Calculated properties

1. intermetallic NaCd3 [Pm-3m]: GGA-PBEsol (remark: without LO-TO splitting) highest-frequency Γ mode without LO–TO splitting 191 cm⁻¹
2. scandium gallium nitride (ScGaN2) [P4/mmm]: MACE-MPA-0 (machine-learned potential) (remark: without LO-TO splitting) highest-frequency Γ mode without LO–TO splitting 462 cm⁻¹